We ran DFT-r2SCAN on Co impurity in the Σ17 (410)/[001] symmetrical tilt grain boundary of fcc Cu (substituting for Cu 1.9 Å from the boundary plane, one solute atom per 0.79 nm²) (remark: this method missed its lab check) and found that its energy change on moving the solute from a substitutional site in bulk Cu to the segregation site is 0.01 eV.